Calculated properties

crystal, symmetry, case, experiment, method, remark, work function [eV]
Fe, Fm-3m, "(111) surface, 3.9 Å film", "Fe (bcc, Im-3m): work function = 4.81 eV (single crystal, (111) face, photoemission)", DFT (PBEsol), -, 5.28
GeAsSe, -, "Ga substituting for Ge (site 1 of 2) in a sheet, 12.5% Ga", -, DFT (PBEsol), -, 5.59
PbSiAsSb, "R3m, no. 160", "atomically thin sheet, 2L", -, DFT-LDA, doubtful, 4.77
Co2GeSi, P21, "(100) surface, 13.6 Å film", -, DFT (PBEsol), -, 4.60
WGeSi, -, "slab cut parallel to the (001) plane, ~12 Å thick ({110} of the parent tetragonal lattice)", -, DFT (PBEsol), -, 4.43
ordered Mg1.5Zn0.5In(010) surface, "P-62m, no. 189", 14.9 Å thick, -, r2SCAN meta-GGA, -, 3.65
Ni-Sn compound Ni3Sn4, "C2/m, no. 12", "(001) slab, 10.0 Å thick", -, DFT (PBE), -, 4.39
B31 NiSi(001) surface, -, 8.4 Å thick, NiSi (Pnma): work function = 4.82 eV, DFT (PBEsol), -, 4.59
SiTe2, -, "In substituting for Si in a sheet, 8.33% In", -, DFT (PBE), -, 4.87
MnFePBr, Pmm2, "sheet, 3 layers", -, DFT-LDA, doubtful, 5.30
CoFe, Cmmm, "(100) surface, 8.4 Å film", -, PBE+rVV10L, -, 4.22
Au-Ga-Al compound AuGaAl, "F-43m, no. 216", "(110) slab, 6.5 Å thick", -, DFT (PBE), -, 4.45